Calculated properties

| compound | symmetry | method | K$_{0}$ [GPa] |
|---|---|---|---|
| Au3Cs3F3KRb2 | Cm | PET-MAD-S 1.6 (machine-learned potential) | 17 |
| YTi$_{2}$Al$_{6}$ | No. 191 | DFT-PBEsol | 99 |